DFT results

Task: estimate the LDA result for tin ditelluride in No. 186.
Answer: electronic DOS in a window of about ±0.2 eV centered on the Fermi energy 0.532 states/eV per atom